DFT results

Q: What does r2SCAN ΔSCF on r2SCAN+rVV10 geometries give for a surface Al atom (bonded to 6 O; 0.7 Å below the adsorbate-free surface's top heavy atom) beside reacted Cl2 (split into Cl (on O) and Cl (on Al)) on bare, unpassivated (0001) surface of the α polymorph of Al2O3 (coverage 0.73 per nm²) (remark: its lab check passed, but had no case like this; its calibration, in a metal, may not carry over; other products may be lower)?
A: The core-level Al 2p3/2 binding energy (from the vacuum level of the adsorbate-free surface, calibrated to one measured line) is 78.75 eV.